the aqueous cleavage of the Si-N bond of Si(OH)-NH at a corner of the cage Si4(NH)6, whose other corners bear H (a cluster model of silicon nitride) by H3PO4, 3 further explicit waters, etchant at 1 mol/L, associative path | r2SCAN-D4/SMD//B3LYP-D4 (remark: this method missed its lab check) | ΔG_IM4 relative to the sum of the isolated reactants (adduct, T = 25 °C) -36.9 kJ/mol | ΔG‡ for Si-N bond cleavage via TS3 measured from the separated reactants at 25 °C -35.4 kJ/mol
H3PO4-induced Ge–O bond scission in GeF3-OSi(OH)3 (a cluster representing germanium silicate) in water, 3 further explicit waters, etchant at 1 mol/L, associative path | r2SCAN-D4/SMD//B3LYP-D4 (remark: this method missed its lab check) | ΔG_IM4 relative to the sum of the isolated reactants (adduct, T = 25 °C) -45.8 kJ/mol | G_rel of the 5th intermediate (adduct, T = 25 °C, referenced to separated reactants) -45.9 kJ/mol | Gibbs energy of the sixth activated complex (Ge-O cleavage) minus the summed Gibbs energies of the isolated reactants at 25 °C -12.4 kJ/mol | Gibbs energy ΔG of the post-reactive complex relative to the reactants at infinite separation (25 °C) -29.0 kJ/mol
H3PO4-promoted aqueous Ge-Ge hydrolysis in germanium modeled as the Ge(OH)3-GeH3 cluster, 3 further explicit waters, etchant at 1 mol/L, associative path | PBE0-D3(BJ)/SMD//B3LYP-D4 (remark: this method missed its lab check) | relative Gibbs energy of intermediate 4 with respect to the separated reactants, with the bond broken and a new group attached to the center, at 25 °C 150.3 kJ/mol | Gibbs energy ΔG of the post-reactive complex relative to the reactants at infinite separation (25 °C) 32.6 kJ/mol